{"compound": "Co2Rh3Ca2B4", "space_group": "Fmmm, orthorhombic", "method": "GGA-PBEsol", "atomic volume [Å3/atom]": 12.4}
{"compound": "InPO2", "space_group": "R-3m", "method": "GGA-PBEsol", "formation energy from the elements [eV/atom]": -0.95}
{"compound": "ordered Mg0.5Zn0.5Se", "space_group": "R3m, rhombohedral", "method": "MACE-MPA-0 (machine-learned potential)", "bulk modulus [GPa]": 51}
{"compound": "ordered Mg0.25Zn0.75O", "space_group": "Pm, monoclinic", "method": "MACE-MPA-0 (machine-learned potential)", "formation energy from the elements [eV/atom]": -1.87}
{"compound": "MoN2", "space_group": "P-6m2", "method": "PET-MAD-S 1.6 (machine-learned potential)", "wavenumber of the lowest-lying optical phonon at the Brillouin zone centre (negative if imaginary) [cm^-1]": 538.5, "mean phonon thermal conductivity κph at a temperature of 300 K [W/(m K)]": 190.2, "κ_lat ⊥ c at 300 K [W/(m K)]": 186.2, "lattice thermal conductivity κL along c at 300 K [W/(m K)]": 198.1, "mean phonon thermal conductivity κph at 300 K, excluding phonon-isotope scattering [W/(m K)]": 252.5}
{"compound": "PdSr2H4", "space_group": "I4/mmm, tetragonal", "method": "r2SCAN meta-GGA", "crystallographic density Dx [g/cm3]": 4.529, "average nearest-neighbor distance [Å]": 2.091, "a [Å]": 3.815, "c [Å]": 14.39, "mean distance d_avg of the 4 nearest atoms from the Sr site [Å]": 2.413}
{"compound": "Ba2TlTaO6", "space_group": "Fm-3m", "method": "GGA-PBEsol", "remark": "without LO-TO splitting", "highest-frequency Γ mode without LO–TO splitting [cm^-1]": 802}
{"compound": "ordered CdSiP0.5Sb0.5As", "space_group": "C2, monoclinic", "system": "-1% strain applied along the [010] axis", "method": "mBEEF", "atomic volume [Å3/atom]": 24.5}
{"compound": "AgSb", "space_group": "I41/amd", "method": "rVV10", "remark": "doubtful", "⟨vF⟩ [10⁵ m/s]": 8.272}
{"compound": "ordered MgSe0.125S0.125Te0.75", "space_group": "Pm, monoclinic", "system": "+2% [010] uniaxial strain, lateral dimensions fixed", "method": "GGA-PBEsol", "calculated electronic band gap [eV]": 2.25}
{"compound": "Ni2CuSi", "space_group": "P4/mmm, tetragonal", "method": "SCAN", "density of states within about 0.4 eV of the Fermi energy [states/eV per atom]": 0.477}
{"compound": "As2SO6", "space_group": "C2/c, monoclinic", "method": "DFT-LDA", "hole effective mass mh* harmonically averaged over directions [m_0]": 1.421}
{"compound": "CoCr2", "space_group": "Fd-3m, cubic", "system": "(111) biaxial strain, ε = -1.5%", "method": "GGA-PBEsol", "remark": "without LO-TO splitting", "highest-frequency Γ mode without LO–TO splitting [cm^-1]": 370}
{"compound": "ordered K2S0.5Se0.5", "space_group": "C2/m, monoclinic", "system": "same cell size and shape as Tl4SSe", "method": "r²SCAN-L", "calculated lowest direct band-gap energy E_dir [eV]": 1.286}
{"compound": "ZrAg2KCsS4", "space_group": "P2, monoclinic", "method": "r2SCAN meta-GGA", "crystallographic density Dx [g/cm3]": 3.948, "average nearest-neighbor distance [Å]": 2.699, "a [Å]": 6.130, "lattice parameter b [Å]": 6.101, "c [Å]": 7.327, "conventional unit cell angle β [deg]": 111.2}
{"compound": "Au2CaSe2", "space_group": "P-3m1, trigonal", "method": "DFT-LDA", "bulk modulus [GPa]": 60}
{"compound": "calcite calcium carbonate", "space_group": "R-3c, rhombohedral", "system": "at 7.5 GPa", "method": "HSE06 hybrid DFT", "calculated electronic band gap [eV]": 7.22}
{"compound": "aluminium monoxycarbide (Al2CO)", "space_group": "P-4m2, tetragonal", "method": "DFT-LDA", "hole effective mass mh* harmonically averaged over directions [m_0]": 0.702}
{"compound": "ordered Rb0.5Na0.5ZnSb", "space_group": "P-3m1, trigonal", "system": "same cell size and shape as RbNaZn2As2", "method": "r²SCAN+D4", "calculated electronic band gap [eV]": 0.55}
{"compound": "VNbHfSrO8", "space_group": "Cm, monoclinic", "method": "HSE12s+SOC", "calculated electronic band gap [eV]": 5.36}
{"compound": "PbCdLi2Br6", "space_group": "R3, rhombohedral", "method": "optB88-vdW", "hole effective mass mh* harmonically averaged over directions [m_0]": 1.349, "modulus of rigidity (Hill average) [GPa]": 9.45, "E_Hill [GPa]": 25.15, "second-order elastic constant C11 [GPa]": 39.84, "second-order elastic constant C12 [GPa]": 20.79}
{"compound": "ZnCu3MnHf", "space_group": "R3m, rhombohedral", "method": "vdW-DF2", "remark": "not the ground state", "atomic volume [Å3/atom]": 15.3}
{"compound": "Be5Hf", "space_group": "P6/mmm", "method": "MS2", "density of states within about 0.2 eV of the Fermi energy [states/eV per atom]": 0.241}
{"compound": "MnCd2Se3", "space_group": "P63mc, hexagonal", "method": "HSE06 hybrid DFT", "remark": "not the ground state", "formation energy from the elements [eV/atom]": -0.86}